HfTa5C6 (C2/m), shear strain of +1.5% between the [010] and [001] directions / GGA-PBE / density of states within about 0.4 eV of the Fermi energy 0.300 states/eV per atom / strain energy 1.755 meV atom⁻¹ / shear stress τ 3.282 GPa
ZrMnSi (Pnma), spin polarization neglected / GGA-PBEsol (remark: doubtful) / density of states within about 0.4 eV of the Fermi energy 1.002 states/eV per atom
Hf3Nb2Cr3N8 (Pm) / GGA-PBE / density of states within about 0.4 eV of the Fermi energy 0.306 states/eV per atom / spin polarization P close to the Fermi level -15.07 % / max. atomic spin moment m_s 2.358 μ_B
Hf2MoMnAl2 (Amm2), +2% (010) biaxial strain / GGA-PBE / density of states within about 0.4 eV of the Fermi energy 0.849 states/eV per atom / spin polarization P close to the Fermi level -3.46 % / max. atomic spin moment m_s 2.601 μ_B / strain energy 10.71 meV atom⁻¹ / mean in-plane stress σ_∥ (positive = tensile) 5.027 GPa
Mo2Ga5 (P4/mbm), shear strain of +1.8% between the [100] and [001] directions / GGA-PBEsol / density of states within about 0.4 eV of the Fermi energy 0.471 states/eV per atom / strain energy 0.675 meV atom⁻¹ / shear stress τ 0.779 GPa
RhIr3O8 (Cmmm) / GGA-PBE / density of states within about 0.4 eV of the Fermi energy 0.492 states/eV per atom
RuCoIr2Si8 (P2/m), under 2.5 GPa pressure / revTPSS / density of states within about 0.4 eV of the Fermi energy 0.419 states/eV per atom
TaNb5N6 (Cm), -1.5% (001) biaxial strain / GGA-PBE / density of states within about 0.4 eV of the Fermi energy 0.203 states/eV per atom / strain energy 10.42 meV atom⁻¹ / mean in-plane stress σ_∥ (positive = tensile) -10.22 GPa